According to rev-vdW-DF2, an ordered monolayer of the aminosilane C12H29NSi (O-H* + R-SiMe2(NMe2) → O-SiMe2R* + HNMe2, R = octyl) on hydroxylated wurtzite ZnO(0001), with 5.6 bridging OH per nm² (1-molecule cell, 2.77 molecules/nm²) (remark: this kind of calculation missed its lab check; the polar slab has an unscreened field; such changes were mostly too negative) has a ΔWF upon coating (vacuum-level offset, band bending not included) of 0.76 eV. According to HSE06-D3(BJ)//r2SCAN+rVV10, the reaction O-H* + SiH3(NiPr2) → O-SiH3* + HNiPr2 (first ligand exchange) on anatase TiO$_{2}$(001) with a terminal hydroxyl coverage of 4.7 OH/nm² (1.28 nm² slab cell) (remark: r2SCAN+rVV10 missed its lab check on barriers; a barrierless path may exist; a higher saddle may lie on the way; the saddle covers only a later part of the step) has a barrier height with respect to the start of the path of 0.04 eV, an apparent barrier referenced to separated reactants of -0.97 eV and an overall energy barrier including desorption (largest rise from any state to a later one) of 0.55 eV. At the r2SCAN level, an O atom (bonded to 2 In and 2 Zn at 1.98 to 2.27 Å) in a-InZnO (In:Zn = 2:1) (pristine, quenched model 4) (remark: such values missed their lab check; a learned potential made the glass; the sign means little, as η is near 1) shows an oxygen-17 quadrupolar coupling C_Q of -2.60 MHz and an asymmetry parameter η of the electric field gradient tensor of 0.97. According to rev-vdW-DF2, an ordered monolayer of the phosphonic acid C6H7O3P (R-PO(OH)2 → RPO3H* + ½ H2, R = phenyl) on bare CoSi2(111), ending in a Si-Co-Si trilayer (2-molecule cell, 4.1 molecules/nm²) (remark: not checked against measurements) has a substrate work function before coating of 5.32 eV. According to PBEsol on r2SCAN+rVV10 geometries, anatase TiO2 with 1 P for Ti and 1 N for O in 16 formula units (lowest arrangement found, stress-free, space group P1, the ideal anatase cell's axes a ≤ b) (remark: this method missed its lab check) has an electronic dielectric constant along a of 6.71, an ε$_{∞}$ along b of 6.32 and an electronic (ion-clamped) permittivity along c of 6.06. According to r2SCAN+rVV10, a free-standing (11-20) film of 8 cation layers cut from hexagonal (P-3m1) La2O3 (indexed on a 3.9 × 3.9 × 6.1 Å cell, with 2 HF taken up on each face per 41 Å² cell) (remark: not checked against measurements) has an average nearest-neighbour bond length in cation plane 1 counted inwards from the surface (mean of upper and lower faces) of 2.447 Å, an average nearest-neighbour bond length in cation plane 2 counted inwards from the surface (mean of upper and lower faces) of 2.467 Å, an average nearest-neighbour bond length in cation plane 3 counted inwards from the surface (mean of upper and lower faces) of 2.439 Å and an average nearest-neighbour bond length in cation plane 4 counted inwards from the surface (mean of upper and lower faces) of 2.447 Å. At the harmonic transition-state theory on rev-vdW-DF2 level, the reaction chd* → cyclo[CH2CHCHCHCHCH]* + H* on Ru(0001) precovered with 1.3 dmbd per nm² (1.59 nm² cell, chd: 1,3-cyclohexadiene, dmbd: 2,3-dimethylbutadiene) (remark: this method missed its lab check on clean surfaces' barriers; any barrier to entering the layer is left out; may be too fast, as any rise to the separated fragments isn't counted) shows a log10 of the reactive sticking coefficient at 300 °C, neglecting site blocking by the layer of 0.0. According to PBEsol ΔSCF on r2SCAN+rVV10 geometries, a Cl atom (in Cl3Ga; bonded to Ga; accepting an H bond from O; one of 6 alike) of reacted Ga2Cl6 (split into 2 × Cl3Ga (on O)) on hydroxylated α-Al2O3(0001), with 15.3 bridging OH per nm² (coverage 0.73 per nm²) (remark: its lab check passed, but had no case like this; other products may be lower) has an E$_{B}$(Cl 2p3/2) (adsorbate-free surface E$_{vac}$ = 0, calibrated to one experimental line) of 203.29 eV. According to LC-ωPBE-D3(BJ)/SMD//B3LYP-D4, the aqueous cleavage of the Si-O bond of SiF-O at a corner of the cube Si8O12, whose other corners bear H (a cluster model of SiO2) by HF with H3O⁺ (associative mechanism, 3 additional explicit waters, preformed etchant complex at 1 mol/L) (remark: this method missed its lab check) has a Gibbs free energy of association of the separated reactants into the reactant complex at 25 °C of 32.1 kJ/mol, a ΔG at 25 °C from the separated reactants to the first transition state (Si–F bond formation with hydrogen transfer) of 77.7 kJ/mol, a Gibbs free energy of the intermediate (adduct) relative to the separated reactants at 25 °C of 64.1 kJ/mol, a ΔG‡ of the second TS (Si–O scission with H transfer, 25 °C) measured from the separated reactants of 63.7 kJ/mol and a ΔG(separated reactants → product complex) at 25 °C of 29.2 kJ/mol. According to PBEsol on rescaled r2SCAN geometries, Cl at a vacancy trap on the Ta sublattice of TaSi$_{2}$ [P6$_{2}$22, no. 180] (remark: not checked against measurements) has a log10 of the vacancy-to-host-atom ratio at which half of the chlorine is trapped at 100 °C of -58.0, a log10 of the vacancy-to-host-atom ratio at which half of the chlorine is trapped at 400 °C of -32.4 and a log10 of the vacancy-to-host-atom ratio at which half of the chlorine is trapped at 800 °C of -20.5. According to harmonic transition-state theory on optB88-vdW//rev-vdW-DF2, the reaction SiH3OC(CH3)(CHC(CH3)(O))* → acac* + SiH3* on Pt(111) (acac: acetylacetonate) (remark: the same calculation in rev-vdW-DF2 missed its lab check on barriers; a lower, chelated state may have been missed; the path may rise further; it probably has a faster way to split; only an estimate, as no saddle converged; further bonds break past the saddle) has a log10(k$_{1}$/s⁻¹), forward step, T = 200 °C of 12.4, a log10(k$_{1}$/s⁻¹), forward step, T = 300 °C of 12.4 and a log10(k$_{1}$/s⁻¹), forward step, T = 400 °C of 12.4. At the r2SCAN+rVV10 level, the reaction Pt(MeCp)Me3 → Pt(MeCp)Me2* + Me* (dissociative adsorption) on adsorbate-free Rh(111) (0.99 nm² slab cell) (remark: this method missed its lab check on barriers; a barrierless path may exist; a lower path may exist; r2SCAN+rVV10's magnetism here may be an artefact) shows an E$_{a}$ from the adsorbed state of 0.62 eV, an apparent barrier referenced to separated reactants of -0.62 eV, a reverse barrier of 0.25 eV and a maximum uphill energy along the reaction pathway, from any state to any later one of 0.62 eV.